Computed values

Crystal; System; Theory; Remark; Common logarithm of the reaction probability per surface collision from the gas phase at 300 °C, layer blocking not included
the reaction Rh(acac)3* → Rh(CH3C(O)CHC(CH2)O)(acac)2* + H* on Rh(111) precovered with 2.5 CH3 per nm²; 1.57 nm² cell, acac: acetylacetonate; harmonic transition-state theory on RPBE//rev-vdW-DF2; "the search may have missed a lower arrangement of the layer; any barrier to entering the layer is left out; may be too fast, as any rise to the separated fragments isn't counted"; -24.2
the reaction MoCp(CO)2(NO)* → MoCp(CO)(NO)* + CO* on Mo(110) precovered with 11.4 O per nm²; 1.75 nm² cell; harmonic transition-state theory on r²SCAN+rVV10//rev-vdW-DF2; "the same calculation in rev-vdW-DF2 missed its lab check on clean surfaces' barriers; the layer has a lower arrangement that the search missed; the barrier may be too high, as the path starts above the reactants' lowest state; the layer rearranges into a higher form than its reference, and a lower one may exist"; 0.0